With RPBE//r2SCAN+rVV10, we obtain for the reaction Hf(C2H5)* + 3 Cl* → Hf vacancy + HfCl3(C2H5)(g) at a top Hf atom (originally bonded to 4 O and 3 Cl) on chlorinated monoclinic HfO2(-111), with 9.2 Cl per nm² (1.31 nm² cell) (remark: not checked against measurements; includes the strain of a crowded layer; may include a rearrangement of the surface) an energy required for desorption of the etch product of -0.62 eV.

With r2SCAN+rVV10, we obtain for the reaction Al(C2H5)2* + F* → Al vacancy + AlF(C2H5)2(g) at a top Al atom (originally bonded to 5 F) on amorphous AlF3 (1.39 nm² slab cell) (remark: not checked against measurements; a state may be metastable; one site of one small amorphous model) an energy required for desorption of the etch product of 3.19 eV.

With rev-vdW-DF2//r2SCAN+rVV10, we obtain for the reaction Sn(CH3COO)4* + 4 H* (on O) → Sn vacancy holding 4 H + Sn(CH3COO)4(g) at a top Sn atom (originally bonded to 5 O) on clean (110) facet of rutile-structured SnO2 (1.29 nm² slab cell) (remark: not checked against measurements; a state may be metastable; crowded by its periodic images; sensitive to the slab's thickness) an energy required for desorption of the etch product of 2.69 eV.

With r2SCAN+rVV10, we obtain for the reaction Ni(NH3)* + 2 Cl* → Ni vacancy + NiCl2(NH3)(g) at a top Ni atom (originally bonded to 5 Cl) on NiCl2(10-14) surface (1.44 nm² slab cell) (remark: not checked against measurements) an energy required for desorption of the etch product of 3.38 eV.

With rev-vdW-DF2//r2SCAN+rVV10, we obtain for the reaction CuI(PMe3)* → CuI(PMe3)(g) at the added Cu atom (originally bonded to 3 Cu) on Cu(111) with one atom added on the surface (1.37 nm² slab cell) (remark: not checked against measurements) an energy required for desorption of the etch product of 2.07 eV.

Calculations on the reaction GaCl3(CO)2* + 3 H* (on O) → Ga vacancy holding 3 H + GaCl3(CO)2(g) at a top Ga atom (originally bonded to 3 O) on bare β-Ga2O3(010) (1.37 nm² cell) with r2SCAN+rVV10 (remark: not checked against measurements; a state may be metastable; the surface is metastable, as it has a lower form) yield an energy required for desorption of the etch product of 2.95 eV.

Calculations on the reaction Al(HCOO)2* + F* → Al vacancy + AlF(HCOO)2(g) at a top Al atom (originally bonded to 2 O and 2 F) on F-covered amorphous Al2O3 (7.2 F atoms/nm²) (1.11 nm² slab cell) with HSE06-D3(BJ)//r2SCAN+rVV10 (remark: not checked against measurements; a state may be metastable; one patch of a glass that a learned potential made; the surface is metastable, as it has a lower form) yield an energy required for desorption of the etch product of 3.19 eV.

With rev-vdW-DF2//r2SCAN+rVV10, we obtain for the reaction Mg(OiPr)* + Cl* → Mg vacancy + MgCl(OiPr)(g) at a top Mg atom (originally bonded to 5 Cl) on MgCl2(10-14) surface (1.56 nm² slab cell) (remark: not checked against measurements) an energy required for desorption of the etch product of 3.52 eV.

With HSE06-D3(BJ)//r2SCAN+rVV10, we obtain for the reaction Zr(CH3)4* → Zr(CH3)4(g) at the added Zr atom (originally bonded to 6 F) on (100) surface of β-ZrF4 with one ZrF4 unit added (1.54 nm² slab cell) (remark: not checked against measurements) an energy required for desorption of the etch product of 1.32 eV.

With ωB97M-V//r2SCAN+rVV10, we obtain for the reaction Zr(CO)* + 4 F* → Zr vacancy + ZrF4(CO)(g) at a top Zr atom (originally bonded to 6 F) on β-ZrF4(100) (1.54 nm² cell) (remark: not checked against measurements) an energy required for desorption of the etch product of 3.63 eV.

Calculations on the reaction InI* + 2 F* → In vacancy + InF2I(g) at a top In atom (originally bonded to 3 O and 3 F) on fluorinated (111) facet of bixbyite In2O3 carrying 3.4 F per square nanometre (1.78 nm² slab cell) with rev-vdW-DF2//r2SCAN+rVV10 (remark: not checked against measurements) yield an energy required for desorption of the etch product of 5.12 eV.

Calculations on the reaction Co* + 2 Cl* → CoCl2(g) at the added Co atom (originally bonded to 4 Cl) on CoCl2(10-14) slab with one more CoCl2 unit (1.49 nm² slab cell) with r2SCAN+rVV10 (remark: not checked against measurements) yield an energy required for desorption of the etch product of 1.41 eV.

Calculations on the reaction Sc(HCOO)3* + 3 H* (on O) → Sc vacancy holding 3 H + Sc(HCOO)3(g) at a top Sc atom (originally bonded to 5 O) on bare (111) facet of bixbyite-structured Sc2O3 (1.67 nm² slab cell) with HSE06-D3(BJ)//r2SCAN+rVV10 (remark: not checked against measurements; a state may be metastable; the last uptake includes an O atom's return to its site) yield an energy required for desorption of the etch product of 5.17 eV.

With HSE06-D3(BJ)//r2SCAN+rVV10, we obtain for the reaction Ti(CH3COO)4* + 4 H* (on O) → Ti vacancy holding 4 H + Ti(CH3COO)4(g) at a top Ti atom (originally bonded to 5 O) on clean (110) facet of rutile-structured TiO2 (1.15 nm² slab cell) (remark: not checked against measurements; a state may be metastable; crowded by its periodic images; sensitive to the slab's thickness) an energy required for desorption of the etch product of 3.53 eV.

With HSE06-D3(BJ)//r2SCAN+rVV10, we obtain for the reaction HfCl2* + 2 F* → Hf vacancy + HfF2Cl2(g) at a top Hf atom (originally bonded to already come out onto the surface, 6.3 Å from its site, and has 6 F) on fluorinated monoclinic HfO2(-111), with 18.3 F per nm² (in a rebuilt form of the surface, 1.31 nm² cell) (remark: not checked against measurements; the surface has many rebuilt forms, and lower ones may exist; the surface is metastable, as it has a lower form) an energy required for desorption of the etch product of 2.61 eV.

With ωB97M-V//r2SCAN+rVV10, we obtain for the reaction Zn(acac)2* → Zn(acac)2(g) at the added Zn atom (originally bonded to 5 F) on ZnF2(110) with one added ZnF2 unit (1.65 nm² cell) (remark: not checked against measurements) an energy required for desorption of the etch product of 2.79 eV.

Calculations on the reaction La(Me2amd)2* + F* → La vacancy + LaF(Me2amd)2(g) (Me2amd = N,N'-dimethylacetamidinate) at a top La atom (originally bonded to 9 F) on LaF3(0001) surface (1.33 nm² slab cell) with HSE06-D3(BJ)//r2SCAN+rVV10 (remark: not checked against measurements; a state may be metastable) yield an energy required for desorption of the etch product of 5.33 eV.

Calculations on the reaction Cu(CO)2* + I* → Cu vacancy + CuI(CO)2(g) at a top Cu atom (originally bonded to 3 I) on CuI(110) surface (1.52 nm² slab cell) with r2SCAN+rVV10 (remark: not checked against measurements; a state may be metastable; includes a rearrangement of the surface; the vacancy's form may be peculiar to r2SCAN+rVV10) yield an energy required for desorption of the etch product of 2.33 eV.

Calculations on the reaction La(hfac)3* → La vacancy + La(hfac)3(g) at a top La atom (originally bonded to 8 Cl) on LaCl3(10-10) surface (1.96 nm² slab cell) with HSE06-D3(BJ)//r2SCAN+rVV10 (remark: not checked against measurements; a state may be metastable) yield an energy required for desorption of the etch product of 3.59 eV.

With r2SCAN+rVV10, we obtain for the reaction Ga(OCH3)3* → Ga vacancy + Ga(OCH3)3(g) at a top Ga atom (originally bonded to 5 F) on GaF3(01-12) (5-fold-coordinated site) (2.01 nm² slab cell) (remark: not checked against measurements; a state may be metastable) an energy required for desorption of the etch product of 4.99 eV.

With rev-vdW-DF2//r2SCAN+rVV10, we obtain for the reaction Sn(NH3)* + 4 F* → Sn vacancy + SnF4(NH3)(g) at a top Sn atom (originally bonded to 6 F) on SnF4(001) surface (1.65 nm² slab cell) (remark: not checked against measurements) an energy required for desorption of the etch product of 3.68 eV.

With HSE06-D3(BJ)//r2SCAN+rVV10, we obtain for the reaction Hf(CF3COO)2* + 2 F* → Hf vacancy + HfF2(CF3COO)2(g) at a top Hf atom (originally bonded to 6 F) on HfF4(100) (1.52 nm² cell) (remark: not checked against measurements) an energy required for desorption of the etch product of 4.13 eV.

Calculations on the reaction Co(CO)3* → Co(CO)3(g) at the added Co atom (originally bonded to 3 Co) on Co(0001) with an adatom (1.31 nm² cell) with RPBE//r2SCAN+rVV10 (remark: not checked against measurements; a state may be metastable) yield an energy required for desorption of the etch product of 1.64 eV.

Calculations on the reaction ScCl* + 2 F* → Sc vacancy + ScF2Cl(g) at a top Sc atom (originally bonded to 5 F) on ScF3(100) (5-fold-coordinated site) (1.62 nm² slab cell) with r2SCAN+rVV10 (remark: not checked against measurements; the vacancy's form may be peculiar to r2SCAN+rVV10) yield an energy required for desorption of the etch product of 5.47 eV.